Computed values

According to r2SCAN+rVV10, the reaction NH3(g) → N(surface) + 3/2 H2(g) on W(110) surface carrying 3.5 adsorbed nitrogen atoms per nm², with no termination before adsorption (cell area 0.85 nm²) (remark: this method missed its lab check) has a mean energy of reaction for building up this coverage from zero of -1.28 eV.
At the r2SCAN+rVV10 level, the reaction HF(g) → F(surface) + 1/2 H2(g) on Au(111) surface carrying 10.3 adsorbed fluorine atoms per nm², with no termination before adsorption (cell area 0.87 nm²) (remark: this method missed its lab check; a rebuilt layer, which a real surface needn't reach) shows a mean energy of reaction for building up this coverage from zero of 0.99 eV.
At the r2SCAN+rVV10 level, the reaction O(surface) + 2 HF(g) → 2 F(surface) + H2O(g) on fluorinated monoclinic ZrO2(001) with a bridging F coverage of 7.5 per nm², in which 0.9 O per nm² have been replaced by 2 F each (cell area 1.07 nm²) (remark: not checked against measurements; a rebuilt layer, which a real surface needn't reach) shows a mean energy of reaction for building up this coverage from zero of -1.88 eV.
According to rev-vdW-DF2//r2SCAN+rVV10, the reaction O(surface) + 2 HCl(g) → 2 Cl(surface) + H2O(g) on initially bare hexagonal La2O3(0001) surface with 2 Cl in place of each of 1.7 O per nm² (cell area 1.20 nm²) (remark: not checked against measurements) has a mean energy of reaction for building up this coverage from zero of -2.36 eV and an interval-averaged reaction energy (coverage from 0.8/nm² to the current coverage) of -2.40 eV.
At the rev-vdW-DF2//r2SCAN+rVV10 level, the reaction 1/2 O2(g) → O(surface) on Ta(110) surface carrying 26.1 adsorbed oxygen atoms per nm², with no termination before adsorption (cell area 0.92 nm²) (remark: r2SCAN+rVV10 missed its lab check; a rebuilt layer, which a real surface needn't reach) shows a mean energy of reaction for building up this coverage from zero of -4.39 eV and an interval-averaged reaction energy (coverage from 19.6/nm² to the current coverage) of -3.71 eV.
According to RPBE//r2SCAN+rVV10, the reaction H2O(g) → O(surface) + H2(g) on CoSi2(111) (Si/Co/Si trilayer termination) + 16.4 O/nm² (adsorbed on the bare surface) (cell area 1.10 nm²) (remark: not checked against measurements; a rebuilt layer, which a real surface needn't reach; the slab may be too thin) has a mean energy of reaction for building up this coverage from zero of -1.22 eV.
According to r2SCAN+rVV10, the reaction HI(g) → I(surface) + 1/2 H2(g) on Si(111)(2×2) + 11.7 I/nm², adsorbed on the bare adatom–rest-atom surface (cell area 1.53 nm²) (remark: this method missed its lab check on metals; a rebuilt layer, which a real surface needn't reach) has a mean energy of reaction for building up this coverage from zero of -1.11 eV.
According to RPBE//r2SCAN+rVV10, the reaction 1/2 H2(g) → H(surface) on initially bare Ru(10-10), after adsorbing 4.4 H per nm² (0.92 nm² cell) (remark: r2SCAN+rVV10 missed its lab check; its electronic state is in doubt; r2SCAN+rVV10's magnetism here may be an artefact) has a mean energy of reaction for building up this coverage from zero of -0.43 eV and an interval-averaged reaction energy (coverage from 2.2/nm² to the current coverage) of -0.44 eV.
According to RPBE//r2SCAN+rVV10, the reaction HCl(g) → HCl(surface, split or whole) on initially clean m-WO3(001) with an adsorbed HCl density of 5.5 × 10¹⁴ cm⁻² (cell area 1.08 nm²) (remark: not checked against measurements) has a mean energy of reaction for building up this coverage from zero of -0.03 eV and an interval-averaged reaction energy (coverage from 3.7/nm² to the current coverage) of -0.32 eV.
According to RPBE//r2SCAN+rVV10, the reaction OH(surface) + 1/2 F2(g) → F(surface) + 1/2 O2(g) + 1/2 H2(g) on α-quartz SiO2(10-10) with 7.6 vicinal silanols per nm², after replacing 7.6 OH per nm² by F (cell area 1.31 nm²) (remark: not checked against measurements) has a mean energy of reaction for building up this coverage from zero of -0.62 eV.
At the rev-vdW-DF2//r2SCAN+rVV10 level, the reaction F(g) → F(surface) on initially bare 4H-SiC(11-20) after adsorption of 1.9 F per nm² (cell area 1.07 nm²) (remark: r2SCAN+rVV10 missed its lab check on metals) shows a mean energy of reaction for building up this coverage from zero of -5.58 eV.
At the r2SCAN+rVV10 level, the reaction O(surface) + 2 HCl(g) → 2 Cl(surface) + H2O(g) on TiO2-terminated tetragonal SrTiO3(001), initially bare, with 5.0 O per nm² each replaced by 2 Cl (cell area 1.21 nm²) (remark: not checked against measurements; a rebuilt layer, which a real surface needn't reach) shows a mean energy of reaction for building up this coverage from zero of -1.55 eV and an interval-averaged reaction energy (coverage from 2.5/nm² to the current coverage) of -1.19 eV.